Simulation summary

DFT-HSE06 run on vacant O site in amorphous InGaZnO4 (270 K/ps quench), 168-atom model no. 7, E_F = E_CBM, chemical potential from ½O2 (remark: a learned potential made the glass; not checked against measurements) finished: formation energy at the most stable site (charge 0) = 2.52 eV